monoclinic HfO2(001) on amorphous SiO2, O vacancy (charge -2; 3.5 Å into the monoclinic HfO2 from the interface; nearest its centre are Hf at 1.8 Å, Hf at 1.9 Å and Hf at 2.0 Å) in a stack / PBEsol on HSE06 geometries (remark: atoms' shifts narrowly missed their lab check; one small model of the interface) / initial-state Hf 4f binding energy shift due to the defect, for a single atom 1.8 Å from the defect centre: -0.82 eV / initial-state Hf 4f binding energy shift due to the defect, for a single atom 1.9 Å from the defect centre: -0.40 eV / initial-state Hf 4f binding energy shift due to the defect, for a single atom 2.0 Å from the defect centre: -1.10 eV / defect-induced O 1s core-level binding energy shift (initial-state approximation, single atom at 2.6 Å from the defect centre, lower-valued of 2 groups there): -0.42 eV / defect-induced chemical shift of the oxygen 1s binding energy (initial state, one atom, higher-valued of 2 environments at 2.6 Å from the defect centre): -0.14 eV / initial-state O 1s binding energy shift due to the defect, for a single atom 2.7 Å from the defect centre: -0.26 eV